- Se₃Br₂ in No. 12: HSE06 calculated band gap 2.24 eV
- PbZrF₈ in No. 7: r2SCAN+rVV10 energy above competing phases 11 meV/atom
- KLaGeSe₄ in No. 4: PBE density 4.26 g/cm³, energy above competing phases -20 meV/atom, cohesive energy 3.96 eV/atom
- NaMn₂FeO₄ in No. 121: r2SCAN+U volume 13.2 Å³/atom
- Be₂CrF₇ in No. 166: r2SCAN+U magnetic moment 0.00 μB/atom
- vacancy-ordered double perovskite cesium hafnium bromide: GW (G0W0@r2SCAN) calculated band gap 5.77 eV
- SrNiP in P63/mmc, no spin: r2SCAN volume 19.8 Å³/atom
- Sr₃Al₂Ge₃ in No. 189: r2SCAN formation energy -0.55 eV/atom
- K₂CuP in No. 63: r2SCAN electronic permittivity by r2SCAN 5.79
- NaBa3N in Pm-3m: r2SCAN magnetic moment 0.00 μB/atom
- Cs2AgFeBr6 in P-3m1: r2SCAN+rVV10 volume 31.7 Å³/atom
- Ti₂Mn₃Ga in No. 12: r2SCAN largest atomic moment 3.03 μB, magnetisation 0.00 T, size of the spin polarisation at Fermi level 0.0 %
- AcCuSn in No. 109: r2SCAN magnetic moment 0.00 μB/atom
- CoNi₇ in No. 123: PBE volume 10.9 Å³/atom
- Na₂CuFe₂O₆ in No. 149: r2SCAN density 4.33 g/cm³, cohesive energy 4.36 eV/atom
- Ti6Ni16Si7 in Fm-3m: r2SCAN+rVV10 density 6.99 g/cm³, energy above competing phases -72 meV/atom, cohesive energy 5.62 eV/atom, states at Fermi level 0.58 per eV per atom